- ZnMn₄Fe₂O₇ (zinc manganese iron oxide) (space group P-1): r²SCAN+U density 5.70 g/cm³
- Mn₂SeS (space group P-6m2): r²SCAN+rVV10 density 5.07 g/cm³, energy above competing phases 11 meV/atom, cohesive energy 4.18 eV/atom
- Li₂Cr₃SnO₈ (lithium chromium tin oxide) (space group R-3m): DFT-r2SCAN density 4.66 g/cm³, energy above competing phases 38 meV/atom, cohesive energy 5.05 eV/atom, states at Fermi level 0.31 per eV per atom
- CuMn2Cl6 (space group C2/m): r²SCAN+U+rVV10 density 3.44 g/cm³, energy above competing phases 56 meV/atom, states at Fermi level 0.08 per eV per atom
- iron pyrite (FeS₂): DFT-PBE density 5.05 g/cm³, energy above competing phases 10 meV/atom, cohesive energy 4.20 eV/atom; vs experiment: density 5.016 g/cm³ (pyrite, 298 K), cohesive energy 1152.1 kJ/mol (298 K)
- RbNa5O3 (space group P3m1): DFT-PBE density 2.60 g/cm³, energy above competing phases 27 meV/atom, cohesive energy 2.85 eV/atom
- MoCl₄ (molybdenum chloride) (space group Immm): r²SCAN+rVV10 density 3.40 g/cm³, energy above competing phases 12 meV/atom, cohesive energy 3.41 eV/atom, states at Fermi level 0.41 per eV per atom; vs experiment: MoCl4 (phase not stated): cohesive energy 3.37 eV per atom (heats of formation); MoCl4 (α, P-31c): density 3.192 g/cm³
- LiNd2WO6 (space group P21/c): DFT-PBE density 7.59 g/cm³, energy above competing phases 85 meV/atom, states at Fermi level 0.13 per eV per atom
- Li₂RbSbS₄ (space group I-42m): DFT-PBEsol density 2.98 g/cm³
- RbAuI₂ (rubidium gold iodide) (space group Pa-3): r²SCAN+rVV10 density 5.27 g/cm³, energy above competing phases 57 meV/atom, cohesive energy 2.73 eV/atom
- KLi₅S₃ (potassium lithium sulfide) (space group C2/m): DFT-PBE density 1.62 g/cm³, cohesive energy 3.26 eV/atom
- alpha-Sb₂Te₃: r²SCAN+D4 density 6.28 g/cm³, energy above competing phases -36 meV/atom; vs experiment: density 6.5 g/cm³ (rhombohedral)
- OsAsTe (space group P2₁/c): DFT-r2SCAN density 10.83 g/cm³, energy above competing phases 60 meV/atom, cohesive energy 4.63 eV/atom; vs experiment: density 10.99 g/cm³ (arsenopyrite type, 298 K, X-ray density)
- SrBi₂O₆ (strontium bismuth oxide) (space group P6₃/mcm): DFT-r2SCAN density 6.85 g/cm³, cohesive energy 4.08 eV/atom
- ScAuSi (scandium gold silicide) (space group P-6m2): DFT-r2SCAN density 8.46 g/cm³, energy above competing phases -57 meV/atom, cohesive energy 4.83 eV/atom, states at Fermi level 0.12 per eV per atom
- MnAl2O(BO3)2 (space group R-3): r²SCAN+U density 2.75 g/cm³, energy above competing phases 19 meV/atom